First-principles data

Na4IrPt6Ga6 (Im-3m)
functional: r²SCAN
mass per unit volume: 11.00 g/cc
decomposition energy (negative if stable): 74 meV atom⁻¹
E_coh: 4.21 eV/atom
N(E_F): 0.33 per eV per atom

KLa2Te3 (10-10) (P63/mmc)
functional: GGA-PBEsol
WF: 2.9 eV

RbMgAs (P4/nmm)
functional: r²SCAN
mass per unit volume: 3.56 g/cc
decomposition energy (negative if stable): -116 meV atom⁻¹
E_coh: 2.60 eV/atom

Ti3CdB5 (P-3m1)
functional: r²SCAN
weighted surface energy of the Wulff shape: 1.80 J m-2
Wulff area ratio A_{hkl}/A_total for the dominant form: 58 %
flatness of the Wulff construction: 3.16
equilibrium crystal shape (ECS) elongation: 1
formation energy E_f of 5 nm NPs: -0.747 eV/atom

GeO6Sr2Ti (P4/mmm)
functional: r²SCAN
mass per unit volume: 5.67 g/cc
E_coh: 5.88 eV/atom

Sb2SiV4 (110) (I4/mcm)
functional: r²SCAN
surface energy: 1.1 J m-2

BiHf7O32Zr8 (Cmm2)
functional: r²SCAN
net magnetization: 0.0 μB per atom

Rb2SiSb2 (Ibam)
functional: r²SCAN+rVV10
atomic volume: 39 A^3/atom

B4Ga3InO12 (R-3)
functional: G0W0 from r²SCAN
calculated E_g^QP (G₀W₀): 6.82 eV

CrO5Ti (Pnma)
functional: r²SCAN+U
net magnetization: 0.0 μB per atom

Al2Cs2Ge2Ir8MgSc3 (I4/mmm)
functional: r²SCAN+rVV10
mass per unit volume: 10.44 g/cc
E_coh: 5.80 eV/atom
N(E_F): 0.474 per eV per atom

Al3BC3 (R3c)
functional: r²SCAN
calculated smallest direct gap: 1.78 eV

Sc2Pt (Pnma), (201) surface
functional: r²SCAN
WF: 3.1 eV

BaC4V4 (Cmcm)
functional: r²SCAN
formation enthalpy: -0.4 eV/atom

HoWO4Br (P-1)
functional: G0W0 from r²SCAN
remark: 4f levels left out
lowest direct QP gap from one-shot GW starting from r2SCAN: 5.38 eV
r2SCAN-based G0W0 direct–fundamental gap difference: 0.29 eV

GaRbS2 (C2/c)
functional: r²SCAN+rVV10
mass per unit volume: 3.51 g/cc
decomposition energy (negative if stable): -83 meV atom⁻¹
E_coh: 3.76 eV/atom

BFe3Zn2 (P4132)
functional: r²SCAN
atomic volume: 11 A^3/atom

I4La4SSe (R-3m)
functional: optB86b-vdW
atomic volume: 34 A^3/atom

As2K2Pd (100) (Cmcm)
functional: r²SCAN+rVV10
surface energy: 0.2 J m-2

Al6Mg4O12Te (I-43m)
functional: HSEsol
atomic volume: 14 A^3/atom

Ga2Ir3Sc (131) (Cmmm)
functional: r²SCAN
WF: 4.7 eV

Ba3NiO4 (Cmcm)
functional: r²SCAN
formation enthalpy: -2.4 eV/atom

Bi4Rh3 (100) (C2/m)
functional: r²SCAN
r2SCAN E_ads(CH4, molecular): -0.23 eV

Bi4NiRh (10-1) (P2/m), NM calculation
functional: r²SCAN
WF: 4.1 eV